DFT results

formula & symmetry & case & method & remark & result \\
\hline
amorphous InGaZnO4 of low density (5.53 g/cm³) & - & In atom (bonded to 6 O; 3.15 Å from the defect) at interstitial H (charge +1; as a hydroxyl; nearest metals Zn at 2.4 Å, Zn at 2.5 Å, Zn at 2.7 Å, In at 3.1 Å and Ga at 3.4 Å) & HSE06 on r²SCAN geometries & such values missed their lab check, which had only other elements; a learned potential made the glass; includes a lasting rearrangement of the glass & quadrupole coupling C_Q of ¹¹⁵In 159 MHz \\
HfO2(-111) (monoclinic, chlorinated, terminal Cl 2.3/nm², bridging Cl 6.9/nm²) & - & reaction Cl* + SiMe3(NMe2) → NMe2* + SiMe3Cl (SiMe3(NMe2) = (dimethylamino)trimethylsilane), 1.31 nm² supercell & HSE06-D3(BJ)//r²SCAN+rVV10 & not checked against measurements; includes the strain of a crowded layer & reaction energy (from the separated reactants to the adsorbed products) 0.07 eV; reaction energy (from the separated reactants to the separated products) 0.57 eV; desorption energy of the gaseous product 0.50 eV \\
silver (Ag) & Fm-3m & freestanding [111]-oriented nanowire, 0.77 nm in diameter,, 19-atom repeat unit, axial transport at 300 K & r2SCAN & not checked against measurements & ballistic conductance 5.83 G₀; ballistic conductance per cross-sectional area 0.977 ×10¹⁵ S/m²; ratio to the bulk's ballistic conductance per area 1.13; ratio to the bulk's conductivity (at the same constant relaxation time) 0.800 \\
Σ17 symmetric tilt grain boundary with boundary plane (530) and tilt axis [001] in RuAl (CsCl structure) & - & - & r2SCAN & not checked against measurements; may depend on the cell's size & work of separation 3.64 J/m² \\
ruthenium (Ru) & P6_3/mmc & Sn_Ru at an edge ⟨a⟩ dislocation with a prismatic glide plane, b = 1/3⟨11-20⟩, line direction [0001], slip plane (1-100), one defect per 8.5 Å of dislocation line & RPBE on PBEsol geometries & the same calculation in r2SCAN missed its lab check in other metals & binding energy to the dislocation (positive if they attract) 1.87 eV \\
the reaction SiH(CH3)2* → Si(CH3)2* + H* on Ni(111) & - & - & harmonic transition-state theory on optB88-vdW//rev-vdW-DF2 & the same calculation in rev-vdW-DF2 missed its lab check on barriers & log10 of the backward rate constant in s⁻¹ (300 °C, per site at unit coverages) 11.1 \\
In2O3 in the amorphous phase & - & O atom (bonded to 4 In; 3.26 Å from the defect) at an O vacancy holding one H (charge +1; as H on metal; the missing O was bonded to 4 In; nearest metals In at 1.9 Å, In at 2.2 Å, In at 2.3 Å, In at 2.5 Å and In at 3.7 Å) & r2SCAN & not checked against measurements; a learned potential made the glass; without the cell's charged background, about 0.2 eV higher per unit of positive charge; with the core hole its sign may differ & initial-state O 1s binding-energy shift (relative to its element's mean in the defect-free film) 0.05 eV; initial-state O 1s binding-energy shift (relative to the same atom without the defect) -0.05 eV \\
(111)-oriented CoSi2 with a bare surface ending in the atomic planes Si, Co, Si & - & O atom (in C5O5W; bonded to C; one of 5 alike) of reacted W(CO)6 (split into C5O5W (on Co and Si) and CO (on Co)), at a coverage of 0.91/nm² & r²SCAN on r²SCAN+rVV10 geometries & other products may be lower & Bader charge of O (ground state) -1.11 e; range of the initial-state O 1s shifts over the like atoms (highest less lowest) 0.33 eV \\